(110)-oriented silicon with hydrogen surface termination outside the reaction site, band of the bend of SiH bonded to three Si (4 modes per cell) at the reacting site before the step BH3(g) → BH2* + H* (at two bonded surface atoms (bare Si and bare Si)), cell area 1.3 nm²
functional: r2SCAN+rVV10
intensity-weighted band centre (harmonic): 625 cm-1
harmonic wavenumber ν̃ of the deuterated analogue (D instead of H): 466 cm-1